DFT results

formula; system; functional; remark; result
amorphous In-Ga-Zn-O (In:Ga:Zn = 2:1:3); "O atom (bonded to 2 In and 2 Zn; 3.26 Å from the defect) at an O vacancy (charge 0; the missing O was bonded to 3 In and 1 Zn; nearest metals Zn at 1.9 Å, In at 1.9 Å, In at 2.1 Å, In at 2.3 Å and Ga at 3.3 Å)"; HSE06 on r2SCAN geometries; "such values missed their lab check; a learned potential made the glass"; quadrupole coupling C_Q of ¹⁷O -3.89 MHz
GaN; Os incorporated on the Ga sublattice (Os_Ga), charge +2, spin 1/2, about Cs symmetry, nucleus: Ga with 4 N at 1.93 to 2.03 Å, 3.27 Å from the atom with the most spin, mean of 2 alike; r2SCAN on HSE06 geometries; "the isotropic part lacks core polarization; in a test radical the isotropic part was over 25% off the all-electron value"; "isotropic ⁶⁹Ga hyperfine coupling a 23.0 MHz; axial ⁶⁹Ga hyperfine coupling b (A∥ = a + 2b) 4.87 MHz"
the reaction Rh(EtCp)(cod)* → Rh(cod)* + (EtCp)* on Rh(211) precovered with 7.3 CO per nm²; 1.78 nm² cell, cod: 1,5-cyclooctadiene; RPBE//rev-vdW-DF2; -; energy of the transition state relative to the gas-phase reactant 3.20 eV
pristine Ru(0001); "band of the C-H stretch of CH3 bonded to N (the 2nd highest in wavenumber of 4 such; 4 modes per cell) at the reacting site after the step Ti(NMe2)4 → Ti(NMe2)3* + NMe2*, 1.0 nm² surface cell"; r2SCAN+rVV10; "not checked against measurements; the product may have lower forms"; infrared intensity (per cell, field normal to the surface) 46 km/mol